compound	symmetry	system	method	remark	result
Al₃Ga₂RuSc₃	No. 157	Cd(Ga) center, substitution level 1/6	r2SCAN meta-GGA	-	cell parameter a 6.674 angstrom; c-axis lattice parameter 4.159 angstrom; ⟨d⟩ from the doped site to its 9 NNs 2.862 angstrom; change in average atomic volume 1.447 %
InZn₂La₂	No. 127	V(In)× center, calculated in a cell of 30 atoms	HSE06 hybrid DFT	-	density of states N(E) averaged over approximately E_F ± 0.4 eV 0.673 states/eV per atom
CdBiS2Cl	C2/m	(100) surface, 12.7 Å film	r²SCAN+D3(BJ)	-	IP 5.20 eV
BiCu	No. 51	-	r²SCAN+D3(BJ)	-	density of states N(E) averaged over approximately E_F ± 0.2 eV 0.304 states/eV per atom
Sn3Ge7Si6	R3m	neutral Ge interstitial, 48-atom cell	HSE06 hybrid DFT	-	calculated occupied-unoccupied gap 0.000 eV
MoTa₇	No. 166	(11-20) surface plane, 9.2 Å slab	r2SCAN meta-GGA	-	mean nearest-neighbor separation 2.716 angstrom; z_max − z_min of the slab's atomic positions 6.835 angstrom; minimum atomic pair distance r_min 2.679 angstrom
Zr₂N	No. 164	Hᵢ× center, supercell of 27 atoms, under nitrogen-rich conditions	PET-MAD-S 1.6 (machine-learned potential)	-	formation enthalpy -1.01 eV
ScCaB₄	No. 191	(11-20) surface plane, 6.3 Å slab	r2SCAN meta-GGA	-	mean nearest-neighbor separation 1.941 angstrom; z_max − z_min of the slab's atomic positions 5.415 angstrom; minimum atomic pair distance r_min 1.562 angstrom
Nb₂CN	No. 36	C(N)× center, calculated in a cell of 32 atoms	optPBE-vdW	-	density of states N(E) averaged over approximately E_F ± 0.4 eV 0.570 states/eV per atom
Sc2AsSe	R-3m	(11-20) surface, 5.7 Å film	r²SCAN+SOC	doubtful: it includes the strain energy of another functional's geometry	surface energy per unit area 1.27 J m⁻²
Ni₂PdPtFe₆	No. 99	-	HSE06 hybrid DFT	-	calculated band gap E_g 0.00 eV
LaGaSe2	Pmc21	-	DFT (PBEsol)	-	average electron effective mass 0.48 m0
SrP₄	No. 14	-	r2SCAN meta-GGA	-	cell parameter a 6.074 angstrom; cell parameter along the b axis 5.330 angstrom; c-axis lattice parameter 7.936 angstrom
PdScY	No. 62	(001) surface plane, 16.6 Å slab	DFT (PBEsol)	-	surface energy per unit area 1.30 J m⁻²
Ca2ScOsO6	P21/c	(010) surface, 8.4 Å film	HISS	not the ground state	electron affinity χ 3.61 eV
Ga₉Pt₂Ca₃	No. 12	Mg(Ca) center (16-fold site), substitution level 1/6	vdW-DF-C09	-	density of states N(E) averaged over approximately E_F ± 0.4 eV 0.309 states/eV per atom